Computed values

DFT-PBEsol gives Pt$_8$Sr$_3$BaGe$_2$Sb$_6$ [Fmm2, No. 42] (remark: doubtful: the cell and its end members may not have kept one structure) an energy of mixing from Ba2Pt4GeSb3 and Sr2Pt4GeSb3 in the P-4m2 structure of -0.034 meV/atom.
SevenNet-l3i5 (machine-learned potential) predicts that BaSrPt4GeSb3 [I212121] (remark: doubtful: the cell and its end members may not have kept one structure) has an energy of mixing from Ba2Pt4GeSb3 and Sr2Pt4GeSb3 in the P-4m2 structure of -1.827 meV/atom.